Calculated properties

formula	symmetry	system	theory	remark	²⁷Al Fermi contact coupling A_iso [MHz]	²⁷Al dipolar hyperfine coupling b (A_∥ = a_iso + 2b) [MHz]
wurtzite AlN	P6_3mc	beryllium-zinc pair (Be_Al–Zn_Al), charge -1, spin 1/2, about Cs symmetry, nucleus: Al with 4 N at 1.87 to 1.90 Å, 1.9 Å from the atom with the most spin, mean of 2 alike	DD-PBE0 on HSE06 geometries	the isotropic part lacks core polarization	-25.4	0.92
theta-Al2O3	-	nitrogen-nitrogen pair (N_O–N_O), charge +1, spin 1/2, on the O site with 3 Al at a mean 1.79 Å and the O site with 3 Al at a mean 1.79 Å, about C2h symmetry, nucleus: Al with 5 O at 1.85 to 2.00 Å and 1 N at 2.04 Å, 2.04 Å from the atom with the most spin, mean of 2 alike	HSE06	this charge is never the stable one; the isotropic part lacks core polarization	-11.6	0.48